DFT results

| Formula | Space group | Method | Result |
|---|---|---|---|
| Th5CeS6 | C2/m | HSE06 | calculated band gap 0.00 eV |
| SnMgSrBr6 | P4_2nm | r²SCAN+rVV10 | energy above hull 73 meV/atom; cohesive energy 3.37 eV/atom; density 3.94 g/cm³; formation energy with spin-orbit coupling -1.576 eV/atom |
| Zr2CuAg | Pmma | r2SCAN | states at the Fermi level per eV per atom of its element (Zr 4d) 0.76; states at the Fermi level per eV per atom of its element (Cu 3d) 0.058; states at the Fermi level per eV per atom of its element (Ag 4d) 0.037 |
| Mn2Ti Laves phase | - | r2SCAN | interband ε2 (3 eV) 21; interband ε2 (5 eV) 8.8 |